Computed values

Compound & Symmetry & System & Theory & Remark & Result \\
\hline
VTa$_4$TiC$_4$ & No. 12 & +2% biaxial strain in the (001) plane & LDA & - & near-Fermi-level density of states (DOS, window half-width ≈ 0.2 eV) 0.284 states/eV per atom \\
ZnPtY & No. 107 & +0.75% shear strain between [001] and [100] & PBE & - & near-Fermi-level density of states (DOS, window half-width ≈ 0.2 eV) 0.444 states/eV per atom; mean magnitude of the group velocity on the Fermi surface 5.249 10⁵ m/s; energy relative to the unstrained structure 0.003 meV atom⁻¹; shear stress 0.243 GPa \\
ordered Ga$_{0.5}$Al$_{0.5}$BN$_2$ & No. 156 & at 2 GPa & r2SCAN+rVV10 & - & near-Fermi-level density of states (DOS, window half-width ≈ 0.2 eV) 0.333 states/eV per atom \\
Pb$_2$TiBeSr & No. 129 & -0.75% biaxial strain in the (001) plane & PBEsol & doubtful & near-Fermi-level density of states (DOS, window half-width ≈ 0.2 eV) 0.695 states/eV per atom; largest single-site spin moment (m$_{max}$) 0.775 μB \\